At the B3LYP level, a neutral I vacancy (next to 2 I and 1 Sr) in SrI4 (P-1) (30-atom cell) shows a calculated largest eigenvalue gap in the neighborhood of the Fermi level of 2.095 eV, a total spin magnetic moment of the cell of 1 Bohr magnetons and a maximum local spin moment of 0.375 Bohr magnetons.